First-principles data

hybrid DFT (HSE06) run on Gd16ScAl15O47 (P1) finished: calculated electronic band gap = 2.93 eV
hybrid DFT (HSE06) run on LiRuO3 (R-3) finished: calculated electronic band gap = 2.47 eV
DFT (r2SCAN) run on CuOsO4 (I4_1md) finished: calculated electronic band gap = 0.00 eV
r²SCAN+D4 run on GaThSe3 (R-3) finished: calculated electronic band gap = 1.53 eV
DFT (r2SCAN) run on KPt4Cu (P-6m2) finished: calculated electronic band gap = 0.00 eV
hybrid DFT (HSE06) run on Na2SiS3 (Cmc21) finished: calculated electronic band gap = 4.19 eV
hybrid DFT (HSE06) run on ReCl3 (P21/m) finished: calculated electronic band gap = 1.61 eV
HSE06+D3 run on MnMo17S36 (Amm2) finished: calculated electronic band gap = 0.60 eV
hybrid DFT (HSE06) run on Sr23SiO24 (Pm) finished: calculated electronic band gap = 2.07 eV
hybrid DFT (HSE06) run on BeScAlO4 (Pnma) finished: calculated electronic band gap = 6.35 eV
rev-vdW-DF2 run on ZrSnSe4 (Cmc21) finished: calculated electronic band gap = 0.38 eV
HSE06+D3 run on AgIn3Sb2Te2 (P-4m2) finished: calculated electronic band gap = 0.61 eV